[HSE06] diamond (C), Si at a substitutional site neighboring S at a substitutional site, charge -1, spin 1/2, about Cs symmetry, nucleus: C with 4 C at 1.53 to 1.55 Å, 2.36 Å from the atom with the most spin, mean of 2 alike: isotropic ¹³C hyperfine coupling a = 26.0 MHz, axial ¹³C hyperfine coupling b (A∥ = a + 2b) = 1.22 MHz, net spin on the atom (in its Voronoi cell) = 0.018 electrons, net s spin on the atom (in its PAW sphere) = 0.003 electrons, net p spin on the atom (in its PAW sphere) = 0.005 electrons
[HSE06] 4H-SiC, Mo substituting for Si, 4H polytype, charge +1, spin 1/2, on the quasi-cubic site of Si, about Cs symmetry, nucleus: C with 4 Si at 1.87 to 1.89 Å, 4.37 Å from the atom with the most spin, mean of 2 alike: isotropic ¹³C hyperfine coupling a = 2.23 MHz, axial ¹³C hyperfine coupling b (A∥ = a + 2b) = 0.38 MHz, net spin on the atom (in its Voronoi cell) = 0.002 electrons, net p spin on the atom (in its PAW sphere) = 0.001 electrons